Computed values

tetragonal MnNi2Sc3 [#123] was studied in DFT (r2SCAN), where its length of lattice vector a equals 3.202 angstrom, its lattice parameter c equals 9.770 angstrom, its mass per unit volume equals 5.093 g cm⁻³, its mean NN distance equals 2.763 angstrom and its minimum distance between any two atoms equals 2.731 angstrom.
The point defect Sb_Sn (next to 1 Ge and 3 Sn) in hexagonal ordered Sn0.5Ge0.25Si0.25 [#186] (1-in-16 replacement) was studied in DFT (r2SCAN), where its length of lattice vector a equals 4.265 angstrom, its lattice parameter c equals 14.26 angstrom, its ⟨d_NN⟩ (dopant site, 4-fold coordination) equals 2.768 angstrom and its relative change in mean atomic volume equals 0.267 %.
The point defect Sn_S in famatinite Cu3S4Sb [#121] (25% Sn-doped) was studied in DFT (PBEsol), where its length of lattice vector a equals 5.339 angstrom, its lattice parameter c equals 11.53 angstrom, its ⟨d_NN⟩ (dopant site, 4-fold coordination) equals 2.657 angstrom and its relative change in mean atomic volume equals 7.608 %.
trigonal AuPt2Zn7 [#156] was studied in DFT (r2SCAN), where its length of lattice vector a equals 4.285 angstrom, its lattice parameter c equals 10.23 angstrom, its mass per unit volume equals 10.67 g cm⁻³, its mean NN distance equals 2.532 angstrom and its minimum distance between any two atoms equals 2.474 angstrom.
tetragonal CGe4Sn [#119] was studied in DFT (r2SCAN), where its length of lattice vector a equals 3.845 angstrom, its lattice parameter c equals 16.73 angstrom, its mass per unit volume equals 5.657 g cm⁻³, its mean NN distance equals 2.323 angstrom and its shortest distance between non-H atoms equals 2.187 angstrom.
The point defect Pd_Ru (site 3 of 7) in trigonal Ir5Ru7 [#156] (14.3% Pd-doped) was studied in DFT (r2SCAN), where its length of lattice vector a equals 2.721 angstrom, its lattice parameter c equals 26.06 angstrom, its ⟨d_NN⟩ (dopant site, 12-fold coordination) equals 2.743 angstrom and its relative change in mean atomic volume equals 0.867 %.
Experiment gives CuGeLa3S7 (P63) a = 10.3 Å (hexagonal). hexagonal CuGeLa3S7 [#173] was studied in DFT (r2SCAN), where its length of lattice vector a equals 10.37 angstrom and its lattice parameter c equals 5.917 angstrom.
Within DFT (r2SCAN), the point defect Ta_Sc in delafossite CuO2Sc [#166] (1-in-7 replacement) is found to have a length of lattice vector a of 3.220 angstrom, a lattice parameter c of 17.14 angstrom, a ⟨d_NN⟩ (dopant site, 6-fold coordination) of 2.077 angstrom and a relative change in mean atomic volume of 0.033 %.